formula & system & functional & remark & segregation energy relative to an interstitial site in bulk W (negative = favorable segregation) [eV] \\
\hline
B in bcc W at the Σ = 3 symmetric tilt boundary, GB plane (111), rotation axis [1$\bar{1}$0] & on the W site under the strongest compression, 1 solute/0.70 nm² & r²SCAN & this method missed its lab check & -2.09 \\